Formula & Symmetry & System & Method & Remark & Result \\
\hline
Ca2MnN3 & P-1 & - & WC & - & computed energy band gap 0.00 eV \\
BaSrAu2S2F2 & P4mm & - & LDA & without LO-TO splitting & ω_max(Γ) 313 1/cm \\
Pb5SnS5Se & P3m1 & - & HSE06 & - & computed minimum vertical band gap 0.495 eV \\
Lu9ZnGa2 & Cmmm & - & PBEsol & - & bulk elastic modulus 56 GPa \\
Rh2NiAl4 & R-3m & - & PBEsol & - & average volume per atom 14.1 Å3/atom \\
SiSb4Se7 & P-3m1 & on the lattice of SiBi4Se7 & rVV10 & - & c44 17.07 GPa; isotropic Poisson ratio (VRH) 0.213 \\
Hf7AlN2 & Fm-3m & on the lattice of Ti7AlN2 & r2SCAN & - & isotropic Poisson ratio (VRH) 0.326; polycrystalline longitudinal sound velocity 5.855 km s⁻¹; isotropic aggregate V_S 2.977 km s⁻¹; Debye temperature (elastic) 410.5 K \\
Ta3W2Co & Cmmm & - & r2SCAN & doubtful: it includes the strain energy of another functional's geometry & ΔE_f -0.08 eV atom⁻¹ \\
Ge2AlTaO6 & R-3 & R-3 order with 0% unlike pairs & MACE-MPA-0 (machine-learned potential) & doubtful: it includes the strain energy of another functional's geometry & ΔE_f -2.18 eV atom⁻¹ \\
LaYAg3Zn & Cm & -2% biaxial strain in the (100) plane & r2SCAN & - & average volume per atom 22.2 Å3/atom \\
Ca4Rh2Au2CN & I4/mmm & - & MACE-MPA-0 (machine-learned potential) & - & bulk elastic modulus 76 GPa \\
SrPtNi4 & P-6m2 & - & PBEsol+SOC & - & density of states within about 0.2 eV of the Fermi energy 1.328 states/eV per atom; maximum local spin moment 0.363 μB; largest orbital moment magnitude on any atom 0.047 μB \\
PtPd5 & P-62m & on the lattice of PtAg5 & r2SCAN & - & density of states within about 0.2 eV of the Fermi energy 2.640 states/eV per atom \\
LaTi2B2 & I4/mmm & - & TM & - & ΔE_f -0.13 eV atom⁻¹ \\
In2SeS & P-6m2 & +2% biaxial strain in the (0001) plane, other dimensions held & r2SCAN+D3(BJ) & - & nearest-neighbor distance averaged over all atoms 2.604 angstrom; minimum first-shell distance around In 2.562 angstrom; maximum distance from In to its first-shell neighbors 2.805 angstrom \\
MnFeIn & Pnma & - & r2SCAN & - & average volume per atom 15.8 Å3/atom \\